Computed values

1. ZnSe (P63/mmc): LDA (VWN) (remark: doubtful: it includes the strain energy of another functional's geometry) total energy per atom referenced to the zinc-blende (B3) structure 279.5 meV/atom
2. wurtzite aluminum nitride: WC (remark: doubtful: it includes the strain energy of another functional's geometry) total energy per atom referenced to the zinc-blende (B3) structure -20.67 meV/atom